ωB97M-V/C-PCM//B3LYP-D4 run on Si-O bond-breaking step in wet etching of low-k SiCOH (modeled by the Si(OSiH3)(CH3)2-OSiH3 cluster) by HF in water, 3 further explicit waters, etchant at 1 mol/L, associative path (remark: this method missed its lab check; the change with temperature is unreliable) finished: per-bond log10 TST rate (rate in s⁻¹) for 1 M etchant at T = 80 °C = -3.8
r2SCAN meta-GGA run on polar orthorhombic hafnia (Pca2_1), magnesium interstitial defect finished: Bader charge on Mg for defect charge state q = +2 = 1.72 e, Bader charge on Mg for defect charge state q = 0 = 1.72 e
r2SCAN+rVV10 run on bilayer of WSSe (Se-W-S from the bottom) on WSSe (S-W-Se from the bottom) with its upper layer shifted 7/12 of the cell's long diagonal from AbA AcA stacking, sites lettered from the bottom, anions in capitals, AbA BaB is at 1/3 (remark: not checked against measurements) finished: relative stacking energy (AbA BaB set to zero) = 27.63 meV per unit cell, d_int (distance between the layers' facing atomic planes) = 3.463 Å
PBE0-D3(BJ) on r2SCAN+rVV10 geometries run on hydrogenated a-SiCN containing 39 atom % H (Si36N22C28H54 supercell), reaction Si-H + HCl → Si-Cl + H2 of one molecule with one Si-H bond, at one 1.49 Å bond picked for a low transition state, with the attacked Si bonded to 1 H, 1 N and 2 C, and the leaving H to 1 Si (remark: barely checked against measurements; the glass is a bond-switching model; probably about 0.2 eV too low, to judge by coupled cluster on molecules) finished: energy of the transition state with respect to the separated reactants (free molecule and glass) = 0.78 eV, barrier to reaction from the molecule's energetically most favourable state beside the bond = 1.17 eV
RPBE run on Σ5 (210)[001] symmetric tilt grain boundary in β-Sn (remark: the same calculation in r2SCAN missed its lab check; sensitive to the k-points) finished: E_GB = 0.106 J/m²
LAK on r2SCAN geometries run on amorphous GaZnO_x (Ga/Zn = 1/5), Zn atom (neighbours O at 1.93, 1.99 and 2.01 Å; nearest metal Zn at 2.81 Å; 2.44 Å from the defect) at an O vacancy holding one H (charge 0; as H on metal; the missing O was bonded to 5 Zn; nearest metals Zn at 2.0 Å, Zn at 2.2 Å, Zn at 2.2 Å, Zn at 2.4 Å and Zn at 2.4 Å) (remark: not checked against measurements; a learned potential made the glass; it may ionize in a larger cell; the isotropic part lacks core polarization; this form is never the stable one in HSE06) finished: contact hyperfine coupling to the Zn-67 nucleus = 216 MHz, smallest-magnitude ⁶⁷Zn A-tensor principal component = 205 MHz, ⁶⁷Zn HFC tensor principal value of intermediate magnitude = 208 MHz, principal value of A(⁶⁷Zn) with the largest magnitude = 235 MHz
transition-state theory on optB88-vdW//r2SCAN+rVV10 (no better than guessing on published processes) run on bare TiN(100) vs. a-SiO2, σ(OH) = 4.1 nm⁻², initial uptake of tricarbonyl(trimethylenemethane)ruthenium after the inhibitor HCOOH (100 Pa; a layer with a one-molecule gap in each cell wherever it stays), precursor at 10 Pa (remark: r2SCAN+rVV10 missed its lab check on sticking probabilities; first steps on ideal surfaces, not a film's selectivity; one patch of a glass that a learned potential made; the limits are for a further step that takes 1 s or no time; the reference surface relaxed to a lower form; the slab has a lower form; this approach missed its lab check on selectivity; uptake on SiO2 is rough; uptake on TiN(100) may be too low) finished: lower bound on log₁₀(r_TiN(100)/r_SiO2) at 150 °C = -3.9, lower bound on log₁₀(r_TiN(100)/r_SiO2) at 250 °C = -3.1, lower bound on log₁₀(r_TiN(100)/r_SiO2) at 350 °C = -2.7, log10 of the TiN(100)/SiO2 uptake rate ratio, upper limit, at 150 °C = 5.4, log10 of the TiN(100)/SiO2 uptake rate ratio, upper limit, at 250 °C = 5.0, log10 of the TiN(100)/SiO2 uptake rate ratio, upper limit, at 350 °C = 4.1
HSE06 hybrid DFT run on monoclinic arsenic selenide, tin dopant on a selenium site, on the 4e site with 2 As neighbours at a mean 2.41 Å, with the pure elements as reservoirs (remark: not checked against measurements) finished: midgap formation energy = 1.25 eV, favoured charge state with the Fermi energy at the middle of the band gap = 0.00 e, charge-state +2 formation energy (E_F at the VB maximum) = -0.28 eV, charge-state 0 formation energy (E_F at the VB maximum) = 1.25 eV, charge-state -1 formation energy (E_F at the VB maximum) = 2.93 eV, charge-state -2 formation energy (E_F at the VB maximum) = 4.69 eV
ωB97M-V//r2SCAN+rVV10 run on amorphous Si3N4, surface groups: 4.3 NH2/nm² + 4.3 NH/nm², reaction CH3O3S* + H* → MeSO3H at a full inhibitor layer of methanesulfonic acid (bound by MeSO3H + NH2* → CH3SO3* + NH3; 3.4 per nm²), 1.16 nm² cell (remark: r2SCAN+rVV10 missed its lab check on layers' densities and losses; a lower path may exist; its edge-sharing tetrahedra may be unusually reactive; one patch of a glass that a learned potential made; the slab has a lower form) finished: activation energy E_a = 3.28 eV
PBEsol ΔSCF on r2SCAN geometries run on cubic boron nitride, pair made of a hydrogen interstitial defect and a carbon dopant on a nitrogen site, charge 0, atom: C with 1 H at 1.07 Å and 4 B at 1.56 to 1.69 Å, part of the defect (remark: such values missed their lab check) finished: C 1s core-level binding energy shift relative to substitutional C on the N site in charge state -1 = 2.78 eV
HSE06 on r2SCAN geometries run on amorphous indium gallium zinc oxide with an atomic ratio of In:Ga:Zn = 1:1:4, O atom (bonded to 1 Ga and 2 Zn; 1.71 Å from the defect) at interstitial H (charge +1; as a hydroxyl; nearest metals Zn at 2.3 Å, Ga at 2.5 Å, Zn at 2.5 Å, In at 2.6 Å and Zn at 2.9 Å) (remark: such values missed their lab check; a learned potential made the glass; includes a lasting rearrangement of the glass) finished: ¹⁷O quadrupole coupling constant (C_Q) = 4.33 MHz
HSE06 (relaxed in HSE06) run on O_i defect in amorphous In-Ga-Zn oxide, cation ratio In:Ga:Zn = 2:1:1, at a site where it rests at charge 0 as a peroxide ion, with O bonded to In at 2.25 Å, In at 2.34 Å, and O bonded to In at 2.23 Å, In at 2.29 Å, In at 2.30 Å (remark: a learned potential made the glass; not checked against measurements, and a related check on crystals missed; the RPA puts such levels lower in energy; one site in one model) finished: (0/-2) level's depth below the conduction band minimum = 0.74 eV
LAK on r2SCAN geometries run on amorphous InZnO_x (In/Zn = 5/1), O atom (bonded to 4 In at 2.15 to 2.34 Å), defect-free, quenched sample 2 (remark: such values missed their lab check; a learned potential made the glass) finished: ¹⁷O quadrupole coupling constant (C_Q) = 3.06 MHz
ωB97M-V//ωB97X-D3(BJ) run on gas-phase dissociative ionization e⁻ + GeH3(SMe) → GeH2(SMe)⁺ + H + 2 e⁻ (remark: not checked against measurements) finished: thermodynamic threshold (T = 0 K) = 10.40 eV
r2SCAN-D4//ωB97X-D3(BJ) run on the gas-phase reaction MoO2Br2 + SiH(OSiH3)3 → MoH(O)2Br + SiBr(OSiH3)3, second reactant: a molecular model of a hydride; surface modeled: silica (remark: not checked against measurements) finished: enthalpy of activation at 298 K (singlet pathway, from separated reactants) = 95.3 kJ/mol
transition-state theory on r2SCAN+rVV10 run on clean (110) facet of Mo, reaction Mo(cht)(CO)3 → Mo(cht)(CO)3* (between the inhibitors; Mo(cht)(CO)3 = tricarbonyl(cycloheptatriene)molybdenum) at a full inhibitor layer of bis(dimethylamino)dimethylsilane (bound by SiMe2(NMe2)2 → SiC6H17N2* + ½ H2; 2.0 per nm²), 1.54 nm² cell, gas at 10 Pa (remark: not checked against measurements; from a constrained structure, not a true saddle; the inhibitors move aside, over an unknown barrier; the top may be a constrained point on the way into the layer; with estimated vibrations) finished: log10 of the pre-exponential factor for the reaction from the adsorbed state in s⁻¹ at 250 °C = 10.7, log k (base 10, k in s⁻¹) for the surface reaction from the adsorbed state at 250 °C = 1.7